Computed values

MnInGaBr4 (P21/m) by r2SCAN+U+rVV10 -> mean Mn spin magnetic moment including the spin polarization it induces 5 μ_B
type-I clathrate Sn by DFT (r2SCAN) -> shear modulus μ 21.1 GPa, Young's modulus 53.3 GPa, lateral contraction ratio ν 0.26, calculated density 4.95 g/cm³, bulk modulus −V(∂P/∂V) 37.3 GPa, Ranganathan–Ostoja-Starzewski anisotropy index 0.00; vs experiment: Sn (I41/amd): Young's modulus = 44.3 GPa (tensile), bulk modulus = 53 GPa; Sn (beta (white tin), I41/amd): Poisson's ratio = 0.33; Sn (β (white), I41/amd): density = 7.31 g/cm³ (293 K); Sn (β, I41/amd): shear modulus = 18.4 GPa (293 K)
Sr2AgMoO6 (P21/c) by DFT (r2SCAN) -> mean atoms-in-molecules (AIM) basin volume for Ag 14.8 Å^3, mean atoms-in-molecules (AIM) basin volume for Sr 16.1 Å^3, mean atoms-in-molecules (AIM) basin volume for Mo 8.4 Å^3, mean atoms-in-molecules (AIM) basin volume for O 13.3 Å^3
Zn2PdCl6 (C2/c) by r2SCAN+rVV10 -> atomic volume 23.6 Å³/atom
TaRhPt2 (Amm2) by DFT (r2SCAN) -> ħω_p (intraband, unscreened) 2.00 eV, smallest principal value of unscreened ħω_p 1.83 eV, solar absorptance of an opaque sample 43 %, T_vis of a 10 nm film 12 %, width of the hyperbolic region 0.00 eV, mean interband ε″ (800–2500 nm) 34
Sr2GaSn (P21/m) by DFT (r2SCAN) -> ε′(633 nm) 7.2, imaginary dielectric function ε2(633 nm) 18
Sc2Ni4AlSi3 (P-4m2) by DFT (r2SCAN) -> ε′(633 nm) -0.43, imaginary dielectric function ε2(633 nm) 11
Pu (P63/mmc) by DFT (r2SCAN) -> Pu 6d PDOS at EF (states/eV/Pu atom) 0.56, Pu 5f PDOS at EF (states/eV/Pu atom) 1.46
VF3 (I41/a) by r2SCAN+U -> mean V spin magnetic moment including the spin polarization it induces 2 μ_B
Sc3RhGa3Si2 (P-62m) by DFT (r2SCAN) -> ε′(633 nm) 10, imaginary dielectric function ε2(633 nm) 21
Ga2SnSb (I-42d) by r2SCAN+rVV10 -> Fermi-level DOS including spin-orbit effects 0.48 per eV per atom
C4H8B8N2 (C2/c) by r2SCAN+rVV10 -> mean atoms-in-molecules (AIM) basin volume for C 10.9 Å^3, mean atoms-in-molecules (AIM) basin volume for H 10.8 Å^3, mean atoms-in-molecules (AIM) basin volume for B 5.5 Å^3, mean atoms-in-molecules (AIM) basin volume for N 22.8 Å^3
Ca8PtN4 (F-43m) by DFT (r2SCAN) -> average Ca Bader charge 1.35 e, average Pt Bader charge -1.78 e, average N Bader charge -2.06 e
Nb3Pd (Cmmm) by DFT (r2SCAN) -> CIELAB lightness L* 84, CIELAB red-green coordinate a* 2, CIELAB b* 6, C*ab 6
Rb2KGaAs2 (Ibam) by r2SCAN+rVV10 shifted to the HSE06 gap -> calculated absorption threshold measured from the band-gap energy 0.25 eV, lowest photon energy with direct absorption coefficient α_dir ≥ 10 μm⁻¹ 2.13 eV, absorption coefficient at 589 nm from direct transitions 8.9 per μm, ideal solar conversion efficiency of a 0.5 micron thick PV cell without phonon-assisted absorption 25.6 %
Ta5Co4P4 (I4/m) by DFT (r2SCAN) -> Fermi-level DOS including spin-orbit effects 0.53 per eV per atom, E_coh with spin-orbit coupling 6.10 eV atom⁻¹
C6H6ONBr (P21) by r2SCAN+rVV10 -> electric field gradient Vzz at O 16.3 ×10²¹ V/m², asymmetry parameter η of the O EFG tensor 0.95, unsigned quadrupole coupling constant (QCC) of O 10.1 MHz, highest nuclear quadrupole resonance frequency of oxygen 2.69 MHz, electric field gradient Vzz at N -8.52 ×10²¹ V/m², asymmetry parameter η of the N EFG tensor 0.18
AlS (Pnnm) by DFT (r2SCAN) -> splitting of the top two valence bands 0.93 eV
Sr2ZnBiAs (Cmc21) by r2SCAN shifted to the HSE06 gap + SOC -> real part of the refractive index for E ∥ a at 589 nm 3.86, index of refraction along b at a wavelength of 589 nm 3.80, refractive index nc at 589 nm 3.95
VCoPt14 (P4/mmm) by DFT (r2SCAN) -> V 3d electron count per atom (filled states) 3.7, mean energy of the filled vanadium 3d states measured from the Fermi level -2.43 eV, Co 3d electron count per atom (filled states) 7.5, mean energy of the filled cobalt 3d states measured from the Fermi level -2.75 eV, Pt 5d electron count per atom (filled states) 8.9, mean energy of the filled platinum 5d states measured from the Fermi level -3.54 eV
C28H22CuF12N8OP2 (C2) by r2SCAN+rVV10 -> Cu 3d electron count per atom (filled states) 9.3, occupied Cu 3d band center relative to the valence band maximum -2.26 eV, C 2p electron count per atom (filled states) 2.7, occupied C 2p band center relative to the valence band maximum -5.23 eV, P 3p electron count per atom (filled states) 0.8, occupied P 3p band center relative to the valence band maximum -8.38 eV
NdRh3Si2 (Imma) by DFT (r2SCAN) -> ε2^inter(0.5 eV) 25, ε2^inter(0.75 eV) 48, ε2^inter(1 eV) 35, ε2^inter(1.25 eV) 26, ε2^inter(1.5 eV) 28, ε2^inter(2 eV) 23
Mn2FeSi (Pmmm) by DFT (r2SCAN) -> ħω_p (intraband, unscreened) 2.44 eV, smallest principal value of unscreened ħω_p 1.29 eV, lowest plasmon excitation energy 19.26 eV, solar absorptance of an opaque sample 42 %, T_vis of a 10 nm film 17 %, width of the hyperbolic region 0.00 eV
Tl3Y2PuTe6 (C2/m) by r2SCAN+rVV10 -> occupied Pu 5f band center relative to the valence band maximum -0.99 eV, Te 5s electron count per atom (filled states) 1.7, occupied Te 5s band center relative to the valence band maximum -10.89 eV, Te 5p electron count per atom (filled states) 4.5, occupied Te 5p band center relative to the valence band maximum -2.38 eV